Computed values

Crystal, Symmetry, Method, Bulk modulus [GPa]
F3 H1 Mg4 Mn1 O17 P4 V3, P1, r2SCAN+U, 79
Ge5 Mn6 Nb1 Si1 Ta2 Ti3, Amm2, r²SCAN, 141